DFT results

Task: estimate the r²SCAN result for Sr₂RhZn₃Sn₄ [P-4m2].
Answer: nearest neighbours (Zn–Sn) 2.65 Å, nearest neighbours (Rh–Sn) 2.68 Å and nearest neighbours (Sr–Rh) 3.52 Å

Task: estimate the r²SCAN result for LiNb3Rh4Bi4 [I-42m].
Answer: electron effective mass 0.52 m_e